Calculated properties

* (110) GeSb2Sn surface (#122), 8.6 Å film: PET-OMat-S (machine-learned potential) surface energy 0.2 J/m2
* GaAlAs2 (P3m1), (11-20) surface, 8.0 Å film: DFT-PBEsol surface energy 0.7 J/m2
* (110) BeNi surface (#221), 9.1 Å film: DFT-PBEsol surface energy 2.6 J/m2
* (100) B19 PdTi surface, 11.5 Å film: DFT-PBE surface energy 1.7 J/m2
* (010) B27 SiTi surface, 3.6 Å film: DFT (LDA) surface energy 2.3 J/m2
* rock-salt SrO (Fm-3m), (001) surface, 10.3 Å film: PBE+D4 (remark: doubtful: it includes the strain energy of another functional's geometry) surface energy 0.6 J/m2
* (010) monoclinic Cu2GeS3 surface, 11.3 Å film: r²SCAN+D3(BJ)-ATM surface energy 0.6 J/m2
* (11-20) AlCu2InO4 surface (#164), 7.7 Å film: DFT-PBEsol surface energy 0.9 J/m2
* NaH (Fm-3m), (110) surface, 10.2 Å film: DFT (r2SCAN) surface energy 0.5 J/m2
* (010) AgCu2Sn surface (#11), 8.9 Å film: MACE-MPA-0 (machine-learned potential) surface energy 0.7 J/m2
* (010) GePt2Si surface (#11), 7.3 Å film: DFT-PBEsol surface energy 1.5 J/m2
* (010) HMoV surface (#8), 4.7 Å film: DFT-PBEsol (remark: doubtful: it includes the strain energy of another functional's geometry) surface energy 2.9 J/m2
* (11-20) BaCd2P2 surface (#164), 6.7 Å film: DFT-PBE surface energy 0.6 J/m2
* RhCuAl4 (I422), (100) surface, 12.0 Å film: DFT-PBE (remark: doubtful) surface energy 1.6 J/m2
* (11-20) CGeSi2 surface (#156), 8.6 Å film: DFT-PBEsol surface energy 0.3 J/m2
* (11-20) Al3Ga2Sb5 surface (#8), 6.5 Å film: DFT (r2SCAN) surface energy 0.6 J/m2
* (110) BaTe4Th surface (#12), 17.1 Å film: DFT (r2SCAN) surface energy 0.6 J/m2
* (11-20) Ag2BrCl surface (#166), 3.9 Å film: PBE+D3(BJ) surface energy 0.5 J/m2
* (11-20) AuIn4Pt surface (#166), 9.3 Å film: MACE-MPA-0 (machine-learned potential) surface energy 0.6 J/m2
* A-type Lu2O3 (P-3m1), (10-11) surface, 10.9 Å film: MACE-MPA-0 (machine-learned potential) surface energy 1.7 J/m2
* (010) Al6As2PSb3 surface (#8), 18.7 Å film: CHGNet 0.3.0 (machine-learned potential) surface energy 0.3 J/m2
* (11-20) Cd3MgSe2Te2 surface (#156), 4.5 Å film: SevenNet-0 (machine-learned potential) surface energy 0.2 J/m2
* (100) Au9HgSn2 surface (#5), 13.1 Å film: DFT-PBE surface energy 0.4 J/m2
* (10-10) CoNi2Si6 surface (#164), 9.8 Å film: DFT-PBE (remark: doubtful: it includes the strain energy of another functional's geometry) surface energy 1.5 J/m2